Si-O scission by HF(aq) + H3O⁺(aq) in SiF3-OSn(OH)3 (Sn silicate cluster), associative mechanism, 3 additional explicit waters, preformed etchant complex at 1 mol/L | r²SCAN-D4/SMD//B3LYP-D4 (remark: this method missed its lab check; includes the metal's uptake of water; the metal may hold too few waters; forms with a further bridge, which can be much lower, were left out) | Gibbs energy of the reactant complex relative to the separated reactants (25 °C): -64.5 kJ/mol | Gibbs energy of the first transition state relative to the separated reactants (Si-F forms and H transfer, 25 °C): -43.6 kJ/mol | Gibbs energy of the first intermediate relative to the separated reactants (adduct, 25 °C): -65.6 kJ/mol | Gibbs energy of the second transition state relative to the separated reactants (H transfer, 25 °C): -50.5 kJ/mol | Gibbs energy of the second intermediate relative to the separated reactants (adduct, 25 °C): -57.6 kJ/mol | Gibbs energy of the third transition state relative to the separated reactants (Si-O forms, 25 °C): -45.5 kJ/mol
interstitial nitrogen just below the tungsten (110) surface, 10.5 N/nm² adlayer (6 per cell), weakest-bound atom placed in its most stable position at most 2.15 Å beneath the surface, all others adsorbed | RPBE on rescaled rev-vdW-DF2 geometries (remark: the same calculation in rev-vdW-DF2 missed its lab check on pure metals) | energy relative to N on the surface: 0.79 eV
reaction AlH* → Al* + H* on Al/Cu-terminated η2-CuAl(001) (axes b < c < a) | r²SCAN+rVV10//rev-vdW-DF2 (remark: this method puts whole depositions too far uphill) | reaction energy (each species adsorbed separately): 0.30 eV
Ta adatom on free-standing O-doped 1H-MoTe2 monolayer (one upper-face Te replaced by O), relaxed adsorption geometry, approach from above, periodic sheet of 63 atoms | HSE06+rVV10 on r²SCAN+rVV10 geometries | highest filled level relative to the vacuum (on the atom's side): -5.05 eV | lowest empty level relative to the vacuum (on the atom's side): -4.34 eV
V_Ga near the interface of SiO2 on polar GaN surfaces, GaN side of interface 1, the Ga-face (0001) of GaN facing SiO2, 0.6 Å in, 3 N and 1 O neighbours | HISS (remark: one site in one model; includes a wider rearrangement of the stack; the carrier is trapped on other atoms nearby; the same calculation in HSE06 missed its lab check) | effective correlation energy U (charge +1): 2.50 eV
F/a-HfO2 at 6.7 F atoms nm⁻², surface Hf atom (bonded to 5 O and F, and to Cl of the adsorbate; 3.4 Å below the adsorbate-free surface's top heavy atom) beside intact adsorbed TaCl5, surface coverage 0.84 nm⁻² | HSE06 ΔSCF on r²SCAN+rVV10 geometries (remark: its lab check passed, but had no case like this; one small patch, and a learned potential made the glass; the surface is metastable, as it has a lower form; its calibration, in a metal, may not carry over; less sure for a transition metal in a compound) | core-level Hf 4f7/2 binding energy (from the vacuum level of the adsorbate-free surface, calibrated to one measured line): 22.45 eV
amorphous 1:1:2 indium-gallium-zinc oxide, Ga atom (bonded to 5 O; 3.72 Å from the defect) at interstitial H (charge -1; as a hydroxyl; nearest metals Zn at 2.4 Å, Zn at 2.5 Å, Zn at 2.6 Å, Zn at 2.7 Å and In at 2.8 Å) | r2SCAN (remark: not checked against measurements; a learned potential made the glass; it may ionize in a larger cell; metals trap two of the electrons, and in HSE06 such forms are almost never as stable as charge +1; without the cell's charged background, about 0.2 eV higher per unit of positive charge; with the core hole its sign may differ) | initial-state Ga 1s binding-energy shift (relative to its element's mean in the defect-free film): 0.43 eV | initial-state Ga 1s binding-energy shift (relative to the same atom without the defect): 0.01 eV
α-cristobalite SiO2(101) with a single-silanol density of 4.9 nm⁻², band of the O-H stretch of hydrogen-bonded OH bonded to Si (one mode per cell) at the reacting site before the step Ga-O-H* + HfCl4 → Ga-O-HfCl3* + HCl (earlier: GaMe3 binds at O-H and loses Me as CH4, then H2O replaces the grafted group's Me with OH, releasing CH4 (twice)), cell area 1.6 nm² | r²SCAN+rVV10 | mean length of the stretching bonds: 0.974 Å | Cartesian force constant between the bond's two atoms (along the bond): 44.0 eV/Å² | hydrogen-bond length from H to O: 1.96 Å
wurtzite zinc(II) oxide, Nb replacing Zn, most favourable atomic arrangement for each defect charge | HSE06 (remark: not checked against measurements) | change in formation energy at a hydrostatic volume change of -1.5% (charge +3, Fermi level at the valence band top): 255 meV | change in formation energy at a hydrostatic volume change of +1.5% (charge +3, Fermi level at the valence band top): -255 meV | change in formation energy at -2% biaxial strain in the (001) plane (charge +3, Fermi level at the valence band top): 521 meV | change in formation energy at +2% biaxial strain in the (001) plane (charge +3, Fermi level at the valence band top): -556 meV | change in formation energy at -1% strain under uniaxial stress along [100] (charge +3, Fermi level at the valence band top): 126 meV | change in formation energy at +1% strain under uniaxial stress along [100] (charge +3, Fermi level at the valence band top): -29 meV
a 6-atom Re cluster on monolayer MoSe2, lowest form found, unreacted with the surface | HSE06+D3(BJ)//r²SCAN+rVV10 (remark: the same calculation in r2SCAN+rVV10 missed its lab check; rests on an intact structure that is metastable against reacting with the surface) | binding energy per atom against isolated adatoms (positive if bound): 3.05 eV | energy to split into adsorbed clusters of 4 and 2 atoms: 6.29 eV
gas-phase oxygen transfer Cu(hfac) + N2O → CuO(hfac) + N2, hfac: hexafluoroacetylacetonate | PW6B95-D3(BJ) on a saddle from the learned potential OrbMol-v2 (remark: not checked against measurements; DFT didn't confirm this saddle; a far lower saddle may exist) | transition-state electronic energy relative to the separated reactants (triplet path, step 1 of 2): 152.0 kJ/mol
magnesium fluoride [P42/mnm, no. 136], rutile-type structure, uniaxial tension along [100], other stresses relaxed | PBEsol | true tensile stress (at 1% tensile strain): 0.73 GPa | true tensile stress (at 2.5% tensile strain): 1.86 GPa | true tensile stress (at 5% tensile strain): 3.82 GPa | true tensile stress (at 7.5% tensile strain): 5.82 GPa | true tensile stress (at 10% tensile strain): 7.79 GPa | true tensile stress (at 12.5% tensile strain): 9.67 GPa